According to HSE12, ordered AlP₀.₂Sb₀.₈ in R3m (+0.5% biaxial strain in the (0001) plane) has a theoretical smallest direct gap of 1.144 eV.